1. CHCHCHCHCHCH2CHC_ads → CHCHCHCHCHCHCHC_ads + H_ads on aluminum-terminated theta-phase CuAl2(001): r2SCAN+rVV10//rev-vdW-DF2 (remark: the same calculation in rev-vdW-DF2 missed its lab check) activation barrier relative to the adsorbed reactant 1.07 eV
2. CH2C(O)CHCC* → CCCHCO* + CH2* on Si-terminated CoSi2(111): r2SCAN+rVV10//rev-vdW-DF2 (remark: the same calculation in rev-vdW-DF2 missed its lab check) activation barrier relative to the adsorbed reactant 1.34 eV
3. the reaction CH2* → CH* + H* on Ru(10-15): optB88-vdW//rev-vdW-DF2 (remark: the same calculation in rev-vdW-DF2 missed its lab check) activation barrier relative to the adsorbed reactant 0.30 eV
4. reaction SiOCH(CH2N(CH3)2)(CH3)* → dmap* + Si* on Ni/Si-terminated NiSi(111), dmap: 1-dimethylamino-2-propoxide: RPBE//rev-vdW-DF2 (remark: a lower path, on which other bonds change too, may exist; a much lower path may exist) activation barrier relative to the adsorbed reactant 1.41 eV
5. reaction SiF3CH3* → CH3* + SiF3* on Si-terminated MnP-type RhSi(011) (axes b < a < c): RPBE//rev-vdW-DF2 (remark: the reactant is unbound in this method, so this means little) activation barrier relative to the adsorbed reactant 1.85 eV
6. the reaction SiHOH* → SiOH* + H* on Mo(110): optB88-vdW//rev-vdW-DF2 (remark: the same calculation in rev-vdW-DF2 missed its lab check) activation barrier relative to the adsorbed reactant 0.04 eV
7. decomposition of chemisorbed or physisorbed Al(C2H5)2Cl to surface-bound Al(C2H5)2 and Cl on Al/Co-terminated CoAl(110): optB88-vdW//rev-vdW-DF2 (remark: the same calculation in rev-vdW-DF2 missed its lab check) activation barrier relative to the adsorbed reactant 0.02 eV, E_TS − E(gas-phase reactant) -1.74 eV
8. Ni(CH3N(CH3)CH2CHN(CH3)CH3)Cl2* dissociation to NiCl2* and CH3N(CH3)CH2CHN(CH3)CH3* on Si-terminated NiSi2(111): optB88-vdW//rev-vdW-DF2 (remark: the same calculation in rev-vdW-DF2 missed its lab check; the path may rise further; only an estimate, as no saddle converged) activation barrier relative to the adsorbed reactant 0.01 eV
9. reaction Al(N(CH3)2)(EtCp)* → Al(N(CH3)2)* + (EtCp)* on Al/Ir-terminated IrAl(110): optB88-vdW//rev-vdW-DF2 (remark: the same calculation in rev-vdW-DF2 missed its lab check) activation barrier relative to the adsorbed reactant 0.35 eV
10. the reaction H2O* → OH* + H* on Rh(111) precovered with 11.9 O per nm², 1.01 nm² cell: r2SCAN+rVV10//rev-vdW-DF2 (remark: the same calculation in rev-vdW-DF2 missed its lab check on clean surfaces' barriers; the slab's lower magnetic state isn't used) activation barrier relative to the adsorbed reactant 1.58 eV, E_TS − E(separately adsorbed products) 0.27 eV, E_TS − E(gas-phase reactant) 0.70 eV, TS energy shift, covered minus clean surface, gas-referenced 0.37 eV
11. TiHCl3_ad → TiCl3_ad + H_ad on Al-terminated γ-TiAl (110): RPBE//rev-vdW-DF2 activation barrier relative to the adsorbed reactant 0.59 eV
12. elementary step C2H2* → CHC* + H* on the Si-terminated (011) surface of IrSi (axes b < a < c): r2SCAN+rVV10//rev-vdW-DF2 (remark: the same calculation in rev-vdW-DF2 missed its lab check) activation barrier relative to the adsorbed reactant 1.47 eV, E_TS − E(gas-phase reactant) -1.13 eV
13. decomposition of chemisorbed or physisorbed SiHF to surface-bound SiH and F on Co/Si-terminated CoSi(100): optB88-vdW//rev-vdW-DF2 (remark: the same calculation in rev-vdW-DF2 missed its lab check) activation barrier relative to the adsorbed reactant 0.53 eV
14. the reaction CH2NH2* → CHNH2* + H* on Mo/Si-terminated tetragonal MoSi2(110): RPBE//rev-vdW-DF2 activation barrier relative to the adsorbed reactant 0.98 eV
15. *CH2NH → *CH2 + *NH on the Si-terminated (111) facet of C54-TiSi2: optB88-vdW//rev-vdW-DF2 (remark: the same calculation in rev-vdW-DF2 missed its lab check) activation barrier relative to the adsorbed reactant 1.14 eV, E_TS − E(gas-phase reactant) -0.57 eV
16. NHNH_ad → 2 NH_ad on Cu(111): RPBE//rev-vdW-DF2 activation barrier relative to the adsorbed reactant 0.86 eV, E_TS − E(gas-phase reactant) 0.77 eV
17. the reaction ScI3* → ScI2* + I* on Al/Sc-terminated Al3Sc(111): RPBE//rev-vdW-DF2 activation barrier relative to the adsorbed reactant 0.66 eV, E_TS − E(gas-phase reactant) -1.55 eV
18. decomposition of chemisorbed or physisorbed CH2OH to surface-bound CHOH and H on Al/Ni-terminated NiAl(110): optB88-vdW//rev-vdW-DF2 (remark: the same calculation in rev-vdW-DF2 missed its lab check) activation barrier relative to the adsorbed reactant 0.82 eV
19. AlH* dissociation to Al* and H* on Al-terminated RuAl(100): RPBE//rev-vdW-DF2 activation barrier relative to the adsorbed reactant 0.70 eV
20. the reaction W(CO)2* → W(CO)* + CO* on Si-terminated tetragonal WSi2(112): optB88-vdW//rev-vdW-DF2 (remark: the same calculation in rev-vdW-DF2 missed its lab check) activation barrier relative to the adsorbed reactant 1.39 eV
21. OH* → H* + O* on the Si-terminated PtSi(011) surface (b < a < c setting): optB88-vdW//rev-vdW-DF2 (remark: the same calculation in rev-vdW-DF2 missed its lab check) activation barrier relative to the adsorbed reactant 1.56 eV
22. EtCp(ads) → cyclo[C(CHCH3)CHCHCHCH](ads) + H(ads) on Ni(111): r2SCAN+rVV10//rev-vdW-DF2 (remark: the same calculation in rev-vdW-DF2 missed its lab check) activation barrier relative to the adsorbed reactant 0.36 eV
23. the reaction CoCp(CO)* → Co(Cp)* + CO* on Co(0001): RPBE//rev-vdW-DF2 (remark: the saddle has no imaginary mode on a rigid slab; the barrier may be far too high, as the path may not begin at the reactant's lowest pose; an earlier saddle may be higher) activation barrier relative to the adsorbed reactant 1.36 eV
24. reaction Ti(N(CH3)2)2(NH3)* → Ti(N(CH3)2)2* + NH3* on N/Ti-terminated TiN(100): RPBE//rev-vdW-DF2 activation barrier relative to the adsorbed reactant 0.60 eV
25. Ta(HF)(NH)F2* → Ta(NH)F2* + HF* on TaN(10-11) (ε phase, N-term.): r2SCAN+rVV10//rev-vdW-DF2 (remark: the same calculation in rev-vdW-DF2 missed its lab check; freeing the products takes more than this barrier; a reactant or product has no intact minimum) activation barrier relative to the adsorbed reactant 0.24 eV
26. splitting of surface-bound MoO2(NH3) into surface-bound MoO(NH3) and one oxygen adatom on the (001) face of beta-Mo2N terminated by molybdenum and nitrogen: rev-vdW-DF2 (remark: this method missed its lab check) activation barrier relative to the adsorbed reactant 1.47 eV
27. reaction AlH(N(CH3)2)2* → Al(N(CH3)2)2* + H* on Al-terminated Al3Ti(110): optB88-vdW//rev-vdW-DF2 (remark: the same calculation in rev-vdW-DF2 missed its lab check) activation barrier relative to the adsorbed reactant 0.48 eV, E_TS − E(gas-phase reactant) -2.31 eV
28. elementary step cyclo[CH(SiCl3)CHCHCHCH]* → c-C5H5* + SiCl3* on the nickel-terminated δ-Ni2Si(100) surface (cell with b < a < c): RPBE//rev-vdW-DF2 activation barrier relative to the adsorbed reactant 1.67 eV, E_TS − E(gas-phase reactant) 0.85 eV
29. dissociation of adsorbed MoO into adsorbed Mo and O on Si-terminated Mo5Si3(110): rev-vdW-DF2 (remark: this method missed its lab check; the saddle has no imaginary mode on a rigid slab) activation barrier relative to the adsorbed reactant 0.72 eV
30. dissociation of adsorbed OH into adsorbed H and O on Si-terminated TaSi2(10-12): rev-vdW-DF2 (remark: this method missed its lab check) activation barrier relative to the adsorbed reactant 0.78 eV
31. surface reaction CHC_ads → CH_ads + C_ads at the Hf/N-terminated (100) surface of HfN: r2SCAN+rVV10//rev-vdW-DF2 (remark: the same calculation in rev-vdW-DF2 missed its lab check; the program warned about an electronic state) activation barrier relative to the adsorbed reactant 2.67 eV
32. MoO2Cl* → MoOCl* + O* on the Si-terminated Mo3Si(110) surface: optB88-vdW//rev-vdW-DF2 (remark: the same calculation in rev-vdW-DF2 missed its lab check; the barrier may be far too high, as the path may not begin at the reactant's lowest pose) activation barrier relative to the adsorbed reactant 0.80 eV